{"formula": "CaTiO3", "sg": "R3m, rhombohedral", "xc": "WC", "remark": "doubtful: it includes the strain energy of another functional's geometry", "energy relative to the P4mm phase [meV atom⁻¹]": 5.93}